DFT results

HSE06 gives Ge₂TeS (001) in P2₁/m (top layer S, then Ge, from the bulk band edges) an electron affinity (EA) of 4.1 eV.
r²SCAN+rVV10 gives C₇H₇KO₆S (010) in P-1 (top layer H, then O, from the bulk band edges) an electron affinity (EA) of 3.1 eV.
HSE06 predicts that Zn₂GeSiN₄ (110) in I-4 (top layer N, then ZnGe, from the bulk band edges) has an electron affinity (EA) of 3.0 eV.
r²SCAN+U+rVV10 gives CoSeO₄·5H₂O (011) in P-1 (top layer O (out of OH₂), then 2 H (out of OH₂) and H, from the bulk band edges) an electron affinity (EA) of 3.3 eV.
r2SCAN gives rhombohedral barium cyanamide (11-20) (top layer 2 N, then Ba₂C₂, from the bulk band edges) an electron affinity (EA) of 1.8 eV.
r2SCAN predicts that the (100) surface of La2HfSe5 in Pnma (ending in HfSe over 2 Se, from the bulk band edges) has an electron affinity (EA) of 4.4 eV.
r2SCAN gives Ta₂Co₂AlSb (101) in I-42d (top layer Co, then TaSb, Co and TaAl, from the bulk band edges) an electron affinity (EA) of 3.4 eV.
r²SCAN+U gives Sr₂TaMoO₆ (110) in I4/m (top layer Sr₂O₂, then O, from the bulk band edges) an electron affinity (EA) of 0.5 eV.
HSE06 gives the (001) surface of CuMg(SeO4)2 in P21/c (ending in O over O, Se, O and O, from the bulk band edges) an electron affinity (EA) of 7.0 eV.
r2SCAN gives the (010) surface of Na3POS3 in Cmc21 (ending in Na2S over NaS2, from the bulk band edges) an electron affinity (EA) of 2.0 eV.
r2SCAN predicts that barium calcium niobate (0001) in P-3m1 (top layer a half-occupied layer of Ca, then Ba, from the bulk band edges) has an electron affinity (EA) of -0.2 eV.
r²SCAN+rVV10 gives chalcopyrite zinc tin arsenide (001) in I-42d (top layer a half-occupied layer of As, then ZnSn, from the bulk band edges) an electron affinity (EA) of 4.7 eV.
r²SCAN+rVV10 predicts that In₂GeSe (101) in I-42d (top layer a half-occupied layer of In, then Ge, from the bulk band edges) has an electron affinity (EA) of 4.5 eV.
HSE06 gives Ba₃Zr₂O₇ (100) in I4/mmm (top layer Ba₃Zr₂O₇, then Ba₃Zr₂O₇, from the bulk band edges) an electron affinity (EA) of 0.5 eV.
HSE06 predicts that MgBeTe₂ (101) in I-42d (top layer a half-occupied layer of Te, then Be, from the bulk band edges) has an electron affinity (EA) of 3.8 eV.
HSE06 predicts that MgHg₄Te₅ (001) in I-4m2 (top layer a half-occupied layer of Hg, then Te and Mg, from the bulk band edges) has an electron affinity (EA) of 4.9 eV.
HSE06 predicts that Sr₅As₄ (001) in Cmce (top layer 2 Sr, then As, from the bulk band edges) has an electron affinity (EA) of 1.5 eV.
HSE06 predicts that ScIn(AsO₄)₂ (100) in I-4m2 (top layer 2 O, then ScInAs₂O₄, from the bulk band edges) has an electron affinity (EA) of 4.5 eV.
r²SCAN+rVV10 predicts that the (01-18) surface of MgHgTe2 in R3m (ending in MgTe (out of MgHgTe2) over MgHgTe2, from the bulk band edges) has an electron affinity (EA) of 5.0 eV.
r2SCAN predicts that HgP₂ (100) in Pna2₁ (top layer Hg, then P, from the bulk band edges) has an electron affinity (EA) of 3.5 eV.
HSE06 gives Rb₃Sc₂Cl₉ (11-20) in R-3c (top layer Rb₂Cl₂, then RbCl, from the bulk band edges) an electron affinity (EA) of 1.9 eV.
HSE06 gives chalcopyrite zinc tin nitride (110) in I-42d (top layer ZnSnN₂, then ZnSnN₂, from the bulk band edges) an electron affinity (EA) of 4.9 eV.
HSE06 predicts that Ni(VO)₂(PO₄)₂ (10-1) in P2₁/c (top layer V, then 2 O, from the bulk band edges) has an electron affinity (EA) of 3.7 eV.
r2SCAN predicts that YMgCuP₂ (10-12) in P3m1 (top layer P, then Mg, from the bulk band edges) has an electron affinity (EA) of 3.4 eV.
HSE06 predicts that FePtSbO₆ (10-12) in P-31c (top layer 2 O, then 2 O and PtSb, from the bulk band edges) has an electron affinity (EA) of 5.3 eV.
r2SCAN predicts that the (001) surface of AlSiO₃(OH) in P2₁/c (top layer O, then SiH, from the bulk band edges) has an electron affinity (EA) of 0.2 eV.
HSE06 predicts that the (110) surface of ceria (cerium(IV) oxide) in Fm-3m (top layer CeO₂, then CeO₂, from the bulk band edges) has an electron affinity (EA) of 2.5 eV. In the lab, CeO2 (Fm-3m) shows an electron affinity of 4 eV (from conduction band minimum versus vacuum).
r²SCAN+rVV10 predicts that Cs₃HgBr₅ (010) in Pnma (top layer Cs, then Br, from the bulk band edges) has an electron affinity (EA) of 2.1 eV.
r2SCAN gives magnesium hafnate (10-14) in R-3 (top layer a half-occupied layer of O, then 2 O and MgHf, from the bulk band edges) an electron affinity (EA) of 2.0 eV.
r²SCAN+rVV10 gives SrIn₂Se₄ (010) in Fddd (top layer a half-occupied layer of Sr, then Se, from the bulk band edges) an electron affinity (EA) of 2.6 eV.
r2SCAN gives potassium fluoroberyllate (001) in Pnma (top layer K, then 2 F, from the bulk band edges) an electron affinity (EA) of -0.8 eV.
r2SCAN predicts that the (0001) surface of LiSrP in P63/mmc (ending in half a plane of LiP over Sr, from the bulk band edges) has an electron affinity (EA) of 2.3 eV.